Simulation summary

| crystal | symmetry | case | method | remark | result | observed |
|---|---|---|---|---|---|---|
| Li2O | Fm-3m | (110) surface, 8.2 Å film | PBE+D3(BJ) | - | VBM depth below vacuum 4.80 eV | - |
| B2AsSb | R3m | (11-20) surface, 7.1 Å film | DFT-PBE | - | EA 4.63 eV | - |
| Na2TaNbO6 (sodium tantalum niobium oxide) | #5 | - | DFT-PBEsol | - | average bond length from Na to its 4 closest atoms 2.327 angstrom | - |
| tungsten (W) | - | - | DFT-PBEsol | - | unit-cell parameter a 3.155 angstrom; density 19.45 g/cm³; average nearest-neighbour interatomic distance 2.732 angstrom; shortest interatomic distance 2.732 angstrom | a = 3.15 Å (bcc, 298 K), density 19.3 g/cm³ (bcc, wire) |
| Na2Li2Se3S | P3m1 | - | PET-OMat-S (machine-learned potential) | - | maximum zone-centre phonon frequency ω_max of the modelled cell 348.3 cm^-1 | - |
| nickel oxide (NiO) | #166 | V_O×, 28-atom cell, Ni-rich | DFT-PBEsol | - | ΔEf 1.07 eV | - |
| TaSnTe4 | P2/m | - | PBE+D3(BJ) | - | average layer spacing d_avg 6.273 angstrom | - |
| CoNiB2 (cobalt nickel boride) | #31 | - | MACE-MPA-0 (machine-learned potential) | - | G_VRH 109.3 GPa; modulus of elasticity (Hill average) 288.1 GPa | - |
| RuIrSi2 (ruthenium iridium silicide) | #123 | (110) face, 19.0 Å film | DFT-r2SCAN | - | surface formation energy 0.54 J m-2 | - |
| GeSiO4 | #113 | - | HSE06@PBE | - | calculated band gap 4.82 eV | - |
| NaGa4 intermetallic | #139 | B_i×, 25-atom cell, Ga-rich | PET-OMat-S (machine-learned potential) | - | ΔEf 2.25 eV | - |
| Ca3CTe | #221 | Br_Te, 1 in 7 | DFT-PBE | - | calculated HOMO-LUMO energy gap ΔEHL 0.000 eV | - |
| GeSi2N4 | Pm | neutral Ge-on-Si antisite (site 2 of 4), 28-atom cell, from the pure elements | DFT (LDA) | doubtful: it includes the strain energy of another functional's geometry | ΔEf 2.59 eV | - |
| AgFeAs (silver iron arsenide) | #129 | (001) face, 6.0 Å film | DFT-PBEsol | doubtful | average DOS within approximately ±0.2 eV of the Fermi level 0.547 states/eV per atom | - |
| thortveitite (Sc2Si2O7) | C2/m | (110) surface, 5.1 Å film | DFT-PBEsol | - | EA 3.29 eV | - |
| SnSiO4 | #4 | V_O× (site 2 of 4), 24-atom cell, from the pure elements | DFT-r2SCAN | - | ΔEf 3.76 eV | - |